Computed values

Task: estimate the r2SCAN+SOC result for MgRbAsBr3Cl3 (space group P1).
Answer: RbMgAsCl6–RbMgAsBr6 mixing energy (P312 endmembers as reference) -1.231 meV atom⁻¹